Simulation summary

* La4Mg [I4/mmm]: DFT (r2SCAN) net spin moment 0.13 μB/atom
* fcc hafnium: DFT (r2SCAN) net spin moment 0.00 μB/atom